Simulation summary

compound & symmetry & system & method & change in formation energy at a hydrostatic volume change of -1.5% (charge +1, Fermi level at the valence band top) [meV] & change in formation energy at a hydrostatic volume change of +1.5% (charge +1, Fermi level at the valence band top) [meV] & change in formation energy at -2% biaxial strain in the (001) plane in the most favourable orientation (charge +1, Fermi level at the valence band top) [meV] & change in formation energy at +2% biaxial strain in the (001) plane in the most favourable orientation (charge +1, Fermi level at the valence band top) [meV] & change in formation energy at -1% strain under uniaxial stress along [110] in the most favourable orientation (charge +1, Fermi level at the valence band top) [meV] & change in formation energy at +1% strain under uniaxial stress along [110] in the most favourable orientation (charge +1, Fermi level at the valence band top) [meV] \\
\hline
zinc-blende InP & F-43m & P on In's site next to Se on P's site, in its lowest form at each charge & HSE & -4 & 1 & 42 & 106 & -9 & -30 \\